Calculated properties

Formula; Space group; Case; Functional; Remark; Result; measured
Co3Cu; P-6m2; -; WC; -; "density of states within about 0.4 eV of the Fermi level 0.978 states/eV per atom; spin polarisation near the Fermi level -59.16 %; largest spin moment on one atom 1.648 μB"; -
Ni3Cu3Sn2 intermetallic; P-6m2; Co on the Cu site, with 16.7% cobalt; DFT (PBEsol); -; "density of states within about 0.4 eV of the Fermi level 0.602 states/eV per atom; spin polarisation near the Fermi level -4.66 %"; -
ordered ZrSe0.5Te1.5; P3m1; -; DFT-LDA; -; density of states within about 0.4 eV of the Fermi level 0.494 states/eV per atom; -
Pt2CuAl intermetallic; P4/mmm; -; PW91; -; density of states within about 0.4 eV of the Fermi level 0.217 states/eV per atom; -
TaWO4; P-6m2; Sb substituting for Ta, 1 in 4; optB88-vdW; -; density of states within about 0.4 eV of the Fermi level 0.211 states/eV per atom; -
TiSeS; P-3m1; -; WC; -; density of states within about 0.4 eV of the Fermi level 0.303 states/eV per atom; -
TaHf5CN5; P3m1; neutral N-site vacancy (site 1 of 5), cell size N_atoms = 36; r2SCAN meta-GGA; -; density of states within about 0.4 eV of the Fermi level 0.281 states/eV per atom; -
RhPt intermetallic; R-3m; Ni on the Pt site, with 12.5% nickel; r2SCAN meta-GGA; -; "density of states within about 0.4 eV of the Fermi level 1.385 states/eV per atom; spin polarisation near the Fermi level -3.39 %"; -
HfTiN2; P4/mmm; -; optB88-vdW; -; density of states within about 0.4 eV of the Fermi level 0.402 states/eV per atom; -
TaSi3C4; P3m1; neutral Ta-site vacancy, cell size N_atoms = 32; GFN1-xTB (tight binding); -; density of states within about 0.4 eV of the Fermi level 0.285 states/eV per atom; -
Ti4SSe7; Pm; As substituting for Se (site 7 of 7), 1 in 28; r2SCAN meta-GGA; -; density of states within about 0.4 eV of the Fermi level 0.290 states/eV per atom; -
LaCu2Ge2; I4/mmm; Si substituting for Ge, 10% Si; DFT-LDA; -; density of states within about 0.4 eV of the Fermi level 0.252 states/eV per atom; -
A15 V3Si; Pm-3n; -; DFT (PBE); doubtful: the average over energy may be far from the value at the Fermi level itself, and can even change the other way; density of states within about 0.4 eV of the Fermi level 1.169 states/eV per atom; -
rocksalt NiO; -; -; DFT (PBEsol); not the ground state; "density of states within about 0.4 eV of the Fermi level 0.873 states/eV per atom; spin polarisation near the Fermi level -20.23 %; largest spin moment on one atom 0.943 μB"; ordered moment = 2 μB (for Ni, bulk)
Nb3C2I; P-3m1; -; DFT (PBE); -; density of states within about 0.4 eV of the Fermi level 0.470 states/eV per atom; -
hafnium cobalt nickel silicide HfCoNiSi2; C2/m; Ge on the Si site (next to 3 Co, 1 Ni and 1 Si), substituted fraction x = 1/12; optB86b-vdW; -; density of states within about 0.4 eV of the Fermi level 0.635 states/eV per atom; -
CoNi2Al3 intermetallic; P-3m1; Au on the Ni site, with 8.33% gold; optB88-vdW; -; density of states within about 0.4 eV of the Fermi level 0.562 states/eV per atom; -
Ti2HfCN2; Immm; Bi on the Ti site, with 25% bismuth; DFT (PBEsol); -; density of states within about 0.4 eV of the Fermi level 0.360 states/eV per atom; -
Th8Cd3Cu intermetallic; P422; Au on the Cd site (site 3 of 3), substituted fraction x = 1/6; r2SCAN+SOC; -; density of states within about 0.4 eV of the Fermi level 1.129 states/eV per atom; -
alpha-ThSi2-type LaSi2; I41/amd; -; DFT (PBE); -; density of states within about 0.4 eV of the Fermi level 0.431 states/eV per atom; -
rock-salt TiN; Fm-3m; F substituting for N, 1 in 16; DFT (PBEsol); -; density of states within about 0.4 eV of the Fermi level 0.402 states/eV per atom; -
Mo2CuAl5 intermetallic; P4/mmm; neutral Cu-site vacancy, cell size N_atoms = 32; DFT (PBEsol); -; density of states within about 0.4 eV of the Fermi level 0.230 states/eV per atom; -
Sr2Ca2InBi intermetallic; Pmm2; -; PBE+SOC; -; density of states within about 0.4 eV of the Fermi level 0.648 states/eV per atom; -
gold antimonide AuSb2; Pa-3; -; r2SCAN meta-GGA; -; density of states within about 0.4 eV of the Fermi level 0.393 states/eV per atom; -
SrHg intermetallic; Pm-3m; Ag on the Hg site, substituted fraction x = 1/16; DFT (PBE); -; density of states within about 0.4 eV of the Fermi level 0.710 states/eV per atom; -
α-Cr; -; substitutional Ti, with 6.25% titanium; r2SCAN meta-GGA; -; density of states within about 0.4 eV of the Fermi level 0.589 states/eV per atom; -
Sn2GeSi7C2; Cm; -; PBEsol+D3(BJ); -; density of states within about 0.4 eV of the Fermi level 0.183 states/eV per atom; -
TaWS2Se2; P-6m2; -; r2SCAN+D3(BJ); doubtful; density of states within about 0.4 eV of the Fermi level 0.363 states/eV per atom; -
ordered RuCl1.5Br1.5; Amm2; neutral Br antisite on the Cl site (site 1 of 2), cell size N_atoms = 32; r2SCAN meta-GGA; doubtful; density of states within about 0.4 eV of the Fermi level 0.571 states/eV per atom; -
ZrMo2 Laves phase; -; Y on the Zr site, substituted fraction x = 1/8; SCAN; -; density of states within about 0.4 eV of the Fermi level 0.628 states/eV per atom; -
niobium tungsten silicide NbWSi4; Cmmm; neutral Nb antisite on the W site, cell size N_atoms = 36; DFT (PBEsol); -; density of states within about 0.4 eV of the Fermi level 0.272 states/eV per atom; -
FeCo2Ni intermetallic; P3m1; neutral Co-site vacancy (next to 9 Co and 3 Fe), cell size N_atoms = 36; DFT (PBEsol); -; "density of states within about 0.4 eV of the Fermi level 1.097 states/eV per atom; spin polarisation near the Fermi level -39.56 %; net spin moment of the cell 55.05 μB; largest spin moment on one atom 2.354 μB"; -